First-principles data

The band of the O-H stretch of hydrogen-bonded OH bonded to Ta (one mode per cell) at the reacting site before the step Ta-O-H* + HfCl4 → Ta-O-HfCl3* + HCl (earlier: TaCl5 binds at O-H and loses Cl as HCl, then H2O replaces the grafted group's Cl with OH, releasing HCl (four times)) on OH-terminated α-cristobalite SiO2(101) with 4.9 single Si-OH groups per nm² (1.6 nm² cell) was studied in PBEsol (remark: not checked against measurements), where its infrared intensity (per cell, field normal to the surface) equals 210 km/mol.
The band of the symmetric Si-Cl stretch of Cl bonded to Si (mixed with the motion of the slab's own bonds; Si-Si stretch of Si bonded to three Cl and Si; the lower in wavenumber of 2 such; one mode per cell) at the reacting site after the step SiHCl3(g) → SiCl3* + H* (at the two atoms of one dimer (bare Si and bare Si)) on adsorbate-free Si(001)-(2x1) (2.4 nm² cell) was studied in rev-vdW-DF2 (remark: not checked against measurements; the product may have lower forms; less sure, as it couples to atoms that were held), where its infrared intensity (per cell, field normal to the surface) equals 4.5 km/mol.